DFT results

crystal, case, functional, remark, result
interface model 2 of SiO2 on Si(001), "Si dangling bond (backed by three Si, a centre of the Pb family) with added F near the interface, 1.1 Å into the Si from interface 1", DFT-HSE06, "one site in one model; the site was built around H, so may be tight; a lower structure may be missing; not checked against measurements", energy gain on capture of a free F atom (positive if bound) without change of the charge state 0 5.45 eV; energy required to remove F as a free atom with EF at the top of the Si valence band 5.45 eV; binding energy relative to an isolated F atom with the Fermi level at Si midgap (positive = bound) 5.45 eV; dissociation energy to release a free F atom with the Fermi level at the CBM of Si (positive if bound) 5.31 eV
an N vacancy with added F near the interface of Si3N4 on Si(001), 0.3 Å into the amorphous Si3N4 from interface 1, DFT-HSE06, one site in one model; the defect moves or rebonds away from this site; includes a wider rearrangement of the stack; its depth differs with its charge; not checked against measurements, binding energy relative to an isolated F atom with the Fermi level at Si midgap (positive = bound) 6.56 eV; dissociation energy to release a free F atom with the Fermi level at the CBM of Si (positive if bound) 5.99 eV